At the HSE06 ΔSCF level, an added N atom (bonded to 1 Si at 1.68 Å, 1 Zn at 1.91 Å and 1 In at 2.03 Å; 0.6 Å into the amorphous InGaZnO4 from the interface) at an O vacancy with 2 N in place of 2 O beside it (charge 0; 1.3 Å into the amorphous InGaZnO4 from the interface) in a stack of bilayer model 2 of a-SiO2 on top of a-InGaZnO4 (remark: atoms' shifts narrowly missed their lab check; one small model of the interface; includes a wider rearrangement of the stack; atoms move off their sites) shows a N 1s core-electron binding energy (CEBE) relative to Ev of amorphous InGaZnO4, after one-point calibration to experiment of 393.86 eV.

At the r2SCAN+rVV10 level, the reaction As-Se + HCl → As-Cl + H-Se of one molecule with one As-Se bond in As2Se3 with an amorphous structure (one 2.43 Å bond screened for low saddle-point and product energies, nearest neighbours 3 Se for the attacked As and 2 As for the leaving Se, whose bond angle is 88°) (remark: a learned potential made the glass) shows a zero-point contribution to the precursor-state energy (referenced to the gas-phase molecule and pristine glass) of 0.04 eV and a ΔZPE of reaction (vs. free molecule + bare glass) of 0.04 eV.

According to r2SCAN+rVV10, the reaction Si-O + CH3OH → Si-OCH3 + H-O of one molecule with one Si-O bond in amorphous SiOCN with 11% H (modelled as Si40O40N18C10H14) (at one 1.68 Å bond picked for a low product, with the attacked Si bonded to 2 O, 1 N and 1 C, and the leaving O to 2 Si at an angle of 153° to the bond) (remark: not checked against measurements; the glass is a bond-switching model) has a relative energy ΔE of the reactant complex (free gas + empty glass = 0) of -0.76 eV.

According to HSE06 on r2SCAN geometries, an O atom (bonded to 2 Ga and 1 Zn; 2.85 Å from the defect) at an O vacancy holding one H (charge +1; as H on metal; the missing O was bonded to 3 Ga; nearest metals Ga at 1.9 Å, Ga at 2.0 Å, Ga at 2.1 Å, Ga at 3.0 Å and Ga at 3.5 Å) in amorphous gallium-zinc oxide (5:1 Ga:Zn) (remark: such values missed their lab check; a learned potential made the glass) has a ¹⁷O C_Q of 5.60 MHz.

At the CCSD(T)//ωB97X-D3(BJ) level, gaseous GaMe2(NEtMe) (name: (ethylmethylamido)dimethylgallium) shows an ionisation energy (vertical) of 7.92 eV.

At the r2SCAN level, an O vacancy with added N near the interface of amorphous Al2O3 on amorphous InGaZnO4 (5.1 Å into the amorphous Al2O3 from interface 2) (remark: one site in one model; the glass itself may hold the carrier; the defect moves or rebonds away from this site; a nearby site is lower; a lower state of another sort isn't counted; includes a wider rearrangement of the stack; an unsure charge correction; the same calculation in HSE06 missed its lab check) shows a Fermi level above the amorphous InGaZnO4 VBM at which charge states +5 and +4 have equal formation energy of 0.49 eV and a Fermi level above the amorphous InGaZnO4 VBM at which charge states +4 and 0 have equal formation energy of 1.35 eV.

According to PBE0-D3(BJ)/SMD//B3LYP-D4 with no outer waters, the aqueous conversion of [Pb(C2H3O2)(OH)(H2O)] (roughly seesaw, singlet, ligand bound by 2 carboxyl O) to [Pb(C2H3O2)(OH)(H2O)2] (square pyramidal, singlet, ligand bound by 2 carboxyl O) (balanced by liquid water; ligand, in any protonation state: acetate) (remark: not checked against measurements) has a standard-state Gibbs free energy change (25 °C) of 9.8 kJ/mol.

At the harmonic transition-state theory on r2SCAN+rVV10//rev-vdW-DF2 level, the reaction CH3OH* → CH2OH* + H* on Mo(110) precovered with 8.0 O per nm² (1.12 nm² cell) (remark: the same calculation in rev-vdW-DF2 missed its lab check on clean surfaces' barriers) shows a base-10 logarithm of the forward reaction rate constant in s⁻¹ at 200 °C of 1.7, a base-10 logarithm of the forward reaction rate constant in s⁻¹ at 300 °C of 3.5, a base-10 logarithm of the forward reaction rate constant in s⁻¹ at 400 °C of 4.8 and a log10 of the reverse rate constant in s⁻¹ at 300 °C, per site at unit coverages of 2.6.

At the transition-state theory on RPBE with r2SCAN+rVV10's prefactor level, an isolated Sb adatom on the bare TiC(100) surface (remark: the same calculation in r2SCAN+rVV10 missed its lab check on barriers) shows a k_hop per path along the easiest direction (T = 25 °C) of 4.6e+08 s⁻¹, a k_hop per path along the easiest direction (T = 100 °C) of 2.7e+09 s⁻¹, a k_hop per path along the easiest direction (T = 250 °C) of 2e+10 s⁻¹ and a k_hop per path along the easiest direction (T = 400 °C) of 6e+10 s⁻¹.

At the r2SCAN level, hydrogen at an interstitial site near the junction of orthorhombic-phase HfO2(100) and amorphous Al2O3 (0.7 Å from interface 1 on the orthorhombic HfO2 side, q = +1: bonded to 1 O, q = -1: bonded to 2 Hf) (remark: one site in one model; shallow levels aren't counted; its depth differs with its charge) shows a most stable charge state for EF at the valence band maximum of orthorhombic HfO2 of 1 e and a stable charge q for EF at the CBM of orthorhombic HfO2 of -1 e.

According to r2SCAN with half a core hole, an O atom (neighbours Ga at 1.91 Å (which has 5 O), Zn at 2.05 Å (5 O), In at 2.31 Å (6 O), In at 2.57 Å (6 O)) in In-Ga-Zn oxide (amorphous, 10:1:1 metal atomic ratio) (quenched sample #7, defects: none, rearranged to lower energy, broadening: 1 eV, energy calibration: measured ZnO peak) (remark: such values missed their lab check; a learned potential made the glass) has a X-ray absorption onset E_onset at the O K edge (0.25 Mb criterion) of 531.51 eV, an intensity-weighted mean energy of the O K-edge absorption (528–548 eV) of 538.45 eV, a location of the 1st of 4 maxima in the O K-edge absorption cross-section of 533.7 eV, an O K-edge XAS peak position (peak 2 of 4) of 537.8 eV, a photon energy at the 3rd of 4 O K-edge absorption maxima of 540.9 eV and an O K-edge XANES peak energy (peak 4 of 4) of 546.4 eV.

According to r2SCAN ΔSCF on r2SCAN+rVV10 geometries, a C atom (in C3H9Si; bonded to 3 H and Si, and to Al of the surface) of the adsorbed product of the step SiMe3(NMe2) → SiMe3* + NMe2* on bare AlN(10-10) surface (adsorbed at a surface density of 1.08 × 10¹⁴ per cm²) (remark: not checked against measurements; the product may have lower forms) has a C 1s binding energy shift vs. C bound to 3 H and Si in gas-phase DMATMS of 0.03 eV.

According to LDA, Pca2₁ HfO2 with 6.25% La on cation sites, compensated by vacancies on 1.56% of O sites (lattice-matched to the polar phase's (111) plane under +2% biaxial strain, own minimum-energy orientation, cation disorder from a single Hf30La2O63 SQS) (remark: not checked against measurements) has a smallest of the three pseudocubic lattice parameters of 5.045 Å, an intermediate pseudocubic lattice constant of 5.075 Å and a pseudocubic long-axis length of 5.251 Å.

According to r2SCAN molecular dynamics, one impact of a neutral 5 eV F atom on Si(100)-(2×1), with one F on each dimer atom (incident along the normal, on a line that passes 1.31 Å from Si 2.5 Å below the top and 0.63 Å from Si 3.9 Å below the top, slab at 0 K, depths below the host's highest atom, negative above it) (remark: one trajectory, not a mean) has a projectile dNN (t = 50.8 fs) of 2.47 Å, a projectile dNN (t = 58.3 fs) of 1.94 Å, a projectile dNN (t = 68.8 fs) of 1.50 Å, a projectile dNN (t = 87.8 fs) of 1.49 Å, a projectile dNN (t = 175.2 fs) of 1.65 Å and a projectile dNN (t = 259.2 fs) of 1.51 Å.

At the CCSD(T)//ωB97X-D3(BJ) level, the ionizing electron–WCl5(NH2) collision in the gas phase that yields the WCl5 cation, a neutral NH2 fragment and 2 free electrons (remark: not checked against measurements; some of this molecule's thresholds have a large triples correction) shows a thermodynamic threshold energy at 0 K of 10.97 eV.

At the harmonic transition-state theory on r2SCAN+rVV10//rev-vdW-DF2 level, CH3Br* → CH3* + Br* on the Si-terminated Mo5Si3(110) surface (remark: the same calculation in rev-vdW-DF2 missed its lab check on barriers) shows a base-10 logarithm of the forward reaction rate constant in s⁻¹ at 200 °C of 11.8, a base-10 logarithm of the forward reaction rate constant in s⁻¹ at 300 °C of 12.2, a base-10 logarithm of the forward reaction rate constant in s⁻¹ at 400 °C of 12.5, a log10 of the reverse rate constant in s⁻¹ at 300 °C, per site at unit coverages of -4.1 and a log10 of the fraction of gas-phase collisions with the surface that lead to reaction at 300 °C of 0.0.

According to DD-r2SCAN, a lanthanum atom occupying a hafnium lattice site complexed with a carbon atom occupying an oxygen lattice site (La_Hf–C_O) in monoclinic HfO2 (O site, CN = 3 (Hf), d_avg = 2.08 Å, M = 1 μB (q = +2), 2 μB (q = +1), metastable at q = +1) (remark: it has rearranged away from the named sites; one charge is never the lowest (negative U)) has a (+2/+1) double donor level above the valence band of 4.43 eV and a (+2/+1) double donor level below the conduction band of 2.15 eV.

At the r2SCAN level, cleavage along the (111) plane of MgO (space group Fm-3m, No. 225) (interlayer spacing 1.21 Å at the cut, O termination on one face and Mg on the other) (remark: may depend on the slab's thickness) shows an unrelaxed W_sep at large separation of 12.506 J/m².

At the DD-PBE0 on r2SCAN geometries level, an extra Ca atom in amorphous Ta3N5 (Fermi level at mid-gap) (remark: not checked against measurements; a learned potential made the glass) shows an energetically favored charge state of 2 e.

According to r2SCAN, the 12 non-hydroxyl O atoms (those within 4 Å of the defect) at interstitial H (charge -1; as a hydroxyl; nearest metals Zn at 2.5 Å, Zn at 2.6 Å, Zn at 2.6 Å, Ga at 2.7 Å and In at 2.7 Å) in In-Ga-Zn oxide (amorphous, 2:1:3 metal atomic ratio) (remark: not checked against measurements; a learned potential made the glass; it may ionize in a larger cell; metals trap two of the electrons, and in HSE06 such forms are almost never as stable as charge +1; without the cell's charged background, about 0.2 eV higher per unit of positive charge) has a mean initial-state ΔEB(O 1s) relative to the same atoms with no defect of 0.05 eV.

At the r2SCAN+rVV10 level, a manganese atom occupying an aluminum lattice site (Mn_Al) in ordered AlSb0.5As0.5 (space group P-4m2, No. 115) (chemically ordered alloy) shows a N_unpaired (q = 0) of 4, a N_unpaired (q = -1) of 5, a Mn local moment for q = 0 (PAW sphere) of 4.09 Bohr magnetons and a Mn local moment for q = -1 (PAW sphere) of 4.25 Bohr magnetons.

At the r2SCAN+rVV10 level, the P21/c monoclinic phase of HfO2 with Ba dopants at 6.25% of cation sites and charge-neutralizing O vacancies at 3.12% of sites (lattice-matched to the polar phase's (111) plane under +2% biaxial strain, own minimum-energy orientation, cation disorder from a single Hf30Ba2O62 SQS) (remark: not checked against measurements; the monoclinic phase is strongly distorted) shows a smallest of the three pseudocubic lattice parameters of 5.102 Å, an intermediate pseudocubic lattice constant of 5.203 Å and a pseudocubic long-axis length of 5.432 Å.

At the PBEsol level, defective SrHfO3 in the perovskite structure with 1 O vacancy and 2 Hf-site Er per 8 f.u. (cell relaxed to zero stress, most favorable configuration found, in space group Pm, pseudocubic coordinate system with a ≤ b ≤ c) (remark: the same calculation in PBEsol on the r2SCAN+rVV10 structure missed its lab check) shows an ε∞,aa of 4.35, an ε∞ (E ∥ b) of 4.31 and an optical permittivity ε∞ along c of 4.31.

At the HISS level, an Al vacancy near the interface of pseudomorphic Al0.5Ga0.5N on GaN(0001) (4.1 Å into the Al0.5Ga0.5N from interface 1, the Ga face, (0001), of GaN against Al0.5Ga0.5N, at a site bonded to 4 N) (remark: one site in one model; a metastable level in HSE06; the defect moves or rebonds away from this site; not converged with the cell's size; the same calculation in HSE06 missed its lab check) shows a trap energy ET − EV for the +3/+2 transition, with respect to the GaN valence band of 1.43 eV.

According to r2SCAN, an O atom (bonded to 1 In and 3 Zn; 3.94 Å from the defect) at interstitial H (charge -1; as a hydroxyl; nearest metals Zn at 2.5 Å, Zn at 2.6 Å, Zn at 2.7 Å, Zn at 2.7 Å and Zn at 2.8 Å) in amorphous indium-zinc oxide (1:3 In:Zn) (remark: such values missed their lab check; a learned potential made the glass; it may ionize in a larger cell; metals trap two of the electrons, and in HSE06 such forms are almost never as stable as charge +1; includes a lasting rearrangement of the glass) has a ¹⁷O C_Q of -1.40 MHz and a η (EFG) of 0.77.

At the r2SCAN with a full core hole level, the O atom (of those within 4 Å) whose 1s level changes most at an O vacancy (charge 0) in amorphous In-Ga-Zn oxide (In:Ga:Zn = 1:1:2) (remark: such values missed their lab check; a learned potential made the glass; some sites may ionize in a larger cell; some sites aren't minima in HSE06; some sites include a lasting rearrangement of the glass) shows a mean O K-edge absorption onset over the 3 sites bonded to 1 In, 1 Ga and 1 Zn (cross-section threshold 0.25 Mb, 1 eV broadening, calibrated to the measured ZnO peak) of 531.74 eV, a mean O K-edge absorption onset over the 7 sites bonded to 1 In, 1 Ga and 2 Zn (cross-section threshold 0.25 Mb, 1 eV broadening, calibrated to the measured ZnO peak) of 532.00 eV, a ⟨E_onset⟩ of O K-edge XAS over the 3 sites bound to 1 In and 3 Zn (σ = 0.25 Mb, 1 eV smearing, energy scale set by the measured ZnO peak) of 531.90 eV, an E_centroid (O K-edge XAS, 528–548 eV, 1 eV broadening, calibrated to expt. ZnO peak, avg. of 32 sites) of 538.51 eV, a lowest O K-edge XAS centroid among 32 sites (528–548 eV window, 1 eV broadening, aligned to the experimental peak of ZnO) of 537.92 eV and a highest of 32 site-resolved oxygen K-edge absorption centroids (taken from 528 to 548 eV, spectra broadened by 1 eV and calibrated to the experimental ZnO peak) of 538.95 eV.

At the LAK on r2SCAN geometries level, an In atom (neighbours O at 2.07, 2.07, 2.08, 2.13 and 2.23 Å; nearest metal Zn at 3.25 Å; 2.8 Å from the defect) at interstitial H (charge +1; as a hydroxyl; nearest metals Zn at 2.3 Å, In at 2.6 Å, In at 2.7 Å, In at 2.8 Å and In at 3.0 Å) in amorphous indium-zinc oxide (2:1 In:Zn) (remark: such values missed their lab check, which had only other elements; a learned potential made the glass; the sign means little, as η is near 1) shows a ¹¹⁵In C_Q of -193 MHz and a η (EFG) of 0.95.

According to r2SCAN ΔSCF, Sr on Hf's site in HfZrO4 (space group Pc) (polar orthorhombic phase, Hf and Zr in alternate (001) planes, charge 0, atom: Sr with 8 O at 2.34 to 2.88 Å, part of the defect) (remark: such values missed their lab check, which had only other elements) has a Sr 3d core-level shift with respect to Sr_Hf in the -2 charge state of 1.26 eV, an initial-state Sr 3d binding-energy shift with respect to the Sr_Hf defect with charge -2 of 1.24 eV and a core-hole screening contribution to the Sr 3d binding-energy shift with respect to substitutional Sr_Hf with charge -2 of 0.02 eV.

At the PBEsol on rescaled r2SCAN geometries level, a freestanding 1.19 nm thick membrane with (111) surface orientation, made of Ag (space group Fm-3m, No. 225) (5 atomic planes, ordered array of 6.9 N adatoms per nm² on the upper surface) (remark: functionals differ widely on its moments) shows a largest local magnetic moment on any atom of 0.00 Bohr magnetons.

At the HSE06 ΔSCF on r2SCAN+rVV10 geometries level, an In atom (bonded to 3 C, and to O of the surface) of intact adsorbed (3-dimethylaminopropyl)dimethylindium on am-InGaZnO4 with a surface OH concentration of 6.9 per nm² (adsorbed at a surface density of 0.86 × 10¹⁴ per cm²) (remark: its lab check passed, but had no case like this; one small patch, and a learned potential made the glass; the surface is metastable, as it has a lower form; partly dissociated, with a bond stretched by over 18%; a bond of the surface opens) shows a binding energy offset of the indium 3d5/2 photoemission peak from the substrate's own peak of -0.48 eV.

At the PBEsol on r2SCAN geometries level, hafnium diffusion by exchange with a vacancy in V2N (space group P-31m, No. 162) (occupying the V lattice site, associated with a missing V atom) (remark: the same calculation in r2SCAN missed its lab check) shows a Q at fixed vacancy concentration of 2.45 eV.

At the LAK on r2SCAN geometries level, an O atom (of a hydroxyl; neighbours In at 2.09 Å (which has 5 O), In at 2.16 Å (6 O); H at 0.986 Å; 0.99 Å from the defect) at interstitial H (charge +1; as a hydroxyl; nearest metals Ga at 2.4 Å, In at 2.5 Å, In at 2.5 Å, Zn at 2.7 Å and Ga at 2.9 Å) in In-Ga-Zn oxide (amorphous, 1:3:2 metal atomic ratio) (remark: such values missed their lab check; a learned potential made the glass) shows a ¹⁷O C_Q of 6.65 MHz and a η (EFG) of 0.46.